With DFT-LDA, we obtain for a neutral native selenium interstitial in ReMo$_{3}$S$_{6}$Se$_{2}$ (Pmm2) (24 atoms per supercell) (remark: doubtful: the cells may differ in a second way, such as a distortion that only some of them made, so their differences needn't come from the stated change) a mean density of states in a window of roughly ±0.4 eV centred on E$_{F}$ of 0.207 states/eV per atom.

Calculations on Ag3TeSe2SF (Cm) with DFT-LDA yield an average electron effective mass of 0.38 m0.

Calculations on Ge substituting for Si (site 2 of 3) in TiNbNi2Si4 (P4mm) (1 in 16) with r²SCAN yield a mean density of states in a window of roughly ±0.4 eV centred on E$_{F}$ of 0.630 states/eV per atom.

With r²SCAN, we obtain for Bi$_{2}$PtSe (R$\bar{3}$m) a heat of formation of -0.24 eV/atom.